Computed values

When Li3Sc5Rh2Cd2 [No. 216] (treated as non-magnetic) is calculated with DFT-r2SCAN, the E_f is -0.4 eV/atom.
When Ti2NbAl [No. 225] is calculated with DFT-r2SCAN, the E_f is -0.2 eV/atom.
When Pb4MnO5 [Cmcm] is calculated with r²SCAN+U, the E_f is -1.4 eV/atom.
When Cr2Ru2C [P-3m1] (no spin) is calculated with DFT-r2SCAN, the E_f is 0.1 eV/atom.